First-principles data

hydroxylated β-Ga₂O₃(010) with a terminal-OH coverage of 5.8 per nm² and a bridging-OH coverage of 5.8 per nm², reaction O-InCl2* + H2O → O-InCl(OH)* + HCl (co-reactant's ligand exchange; following O-H* + InCl3 → O-InCl2* + HCl; the grafted In is bonded to one O and two OH of the surface), 1.37 nm² cell by r²SCAN+rVV10 => q_Bader of the reacting Ga atom at the TS 2.05 e, q_Bader of the reacting In atom at the TS 1.94 e, q_Bader of the reacting Cl atom at the TS -0.51 e, q_Bader of the reacting O atom at the TS -1.22 e, q_Bader of the reacting H atom at the TS 0.44 e
otherwise clean GaN(10-10), reaction NH3(g) + C2H5* → NH2* + C2H6(g) (exchange with a surface group; the molecule's H atom bonds to the surface group's C atom, and the rest of the molecule stays on the surface) at a surface Ga atom, a neighbouring N bears H, 1.32 nm² cell by r²SCAN+rVV10 => q_Bader of the reacting Ga atom at the TS 1.65 e, q_Bader of the reacting C atom at the TS -0.38 e, q_Bader of the reacting N atom at the TS -1.26 e, q_Bader of the reacting H atom at the TS 0.32 e
α-cristobalite SiO₂(101) terminated by 4.9 non-geminal single silanol groups per nm², reaction O-GaCl2* + H → O-GaCl* + HCl (ligand's removal by a hydrogen atom; following O-H* + GaCl3 → O-GaCl2* + HCl; the grafted Ga is bonded to one O and one OH of the surface), 1.63 nm² cell by r²SCAN+rVV10 => q_Bader of the reacting Ga atom at the TS 1.64 e, q_Bader of the reacting Cl atom at the TS -0.48 e, q_Bader of the reacting H atom at the TS 0.09 e